DFT results

Within r²SCAN, P solute at the Σ9(221)[1-10] STGB in bcc Mo (on the most open Mo site of the GB, 1 solute/0.89 nm²) (remark: this method missed its lab check) is found to have a segregation energy relative to a substitutional site in bulk Mo (negative = favorable segregation) of -0.31 eV.